Computed values

formula & space group & functional & result \\
\hline
Aurivillius-phase W₂Bi₂O₉ & Pbcn & r²SCAN & mean vibrational wavenumber of the Bi sublattice 102 cm^-1; mean vibrational wavenumber of the W sublattice 203 cm^-1; mean vibrational wavenumber of the O sublattice 439 cm^-1 \\
GaCoZr & P-62m & r²SCAN & mean vibrational wavenumber of the Zr sublattice 162 cm^-1; mean vibrational wavenumber of the Co sublattice 187 cm^-1; mean vibrational wavenumber of the Ga sublattice 171 cm^-1 \\
wollastonite-type calcium metagermanate & - & r²SCAN & mean vibrational wavenumber of the Ca sublattice 220 cm^-1; mean vibrational wavenumber of the Ge sublattice 300 cm^-1; mean vibrational wavenumber of the O sublattice 447 cm^-1 \\
SnHgCu₂Te₂Se₂ & C2 & r2SCAN+rVV10 & mean vibrational wavenumber of the Cu sublattice 120 cm^-1; mean vibrational wavenumber of the Hg sublattice 60 cm^-1; mean vibrational wavenumber of the Sn sublattice 131 cm^-1; mean vibrational wavenumber of the Te sublattice 115 cm^-1; mean vibrational wavenumber of the Se sublattice 149 cm^-1 \\
cesium metavanadate & Pbcm & r²SCAN & mean vibrational wavenumber of the Cs sublattice 61 cm^-1; mean vibrational wavenumber of the V sublattice 405 cm^-1; mean vibrational wavenumber of the O sublattice 408 cm^-1 \\
Ge₇Si₉ & Pm & r²SCAN & mean vibrational wavenumber of the Ge sublattice 192 cm^-1; mean vibrational wavenumber of the Si sublattice 335 cm^-1 \\
CuZnO₃H₃Cl & P2₁/m & r2SCAN+rVV10 & mean vibrational wavenumber of the Cu sublattice 202 cm^-1; mean vibrational wavenumber of the Zn sublattice 163 cm^-1; mean vibrational wavenumber of the O sublattice 453 cm^-1; mean vibrational wavenumber of the H sublattice 1655 cm^-1; mean vibrational wavenumber of the Cl sublattice 142 cm^-1 \\
SrGeSe₂ & C2/c & r2SCAN+rVV10 & mean vibrational wavenumber of the Sr sublattice 115 cm^-1; mean vibrational wavenumber of the Ge sublattice 114 cm^-1; mean vibrational wavenumber of the Se sublattice 121 cm^-1 \\
In3AsTe3 & Cm & r2SCAN+rVV10 & mean phonon frequency 116 cm^-1; θD (from mean phonon frequency) 222 K; largest gap in the phonon spectrum 13 cm^-1; ZPVE 21.5 meV/atom; specific heat at constant volume at 298 K 0.211 J/(g K) \\
alpha-Mg2V2O7 & P21/c & r²SCAN & mean vibrational wavenumber of the Mg sublattice 308 cm^-1; mean vibrational wavenumber of the V sublattice 414 cm^-1; mean vibrational wavenumber of the O sublattice 458 cm^-1 \\
CaFe2O4-type Ho₂BaO₄ & - & r²SCAN & mean vibrational wavenumber of the Ba sublattice 115 cm^-1; mean vibrational wavenumber of the Ho sublattice 140 cm^-1; mean vibrational wavenumber of the O sublattice 370 cm^-1 \\
gadolinium borate & C2/c & r²SCAN & mean vibrational wavenumber of the Gd sublattice 139 cm^-1; mean vibrational wavenumber of the B sublattice 820 cm^-1; mean vibrational wavenumber of the O sublattice 509 cm^-1 \\